Formula & Space group & Case & Method & Density-of-states mass of the electrons by G0W0 [mₑ] \\
\hline
Bi1 K1 Mg1 & No. 129 & start: r²SCAN, carriers: electrons & G0W0 from r2SCAN, with spin-orbit coupling where it matters, at 300 K & 0.08 \\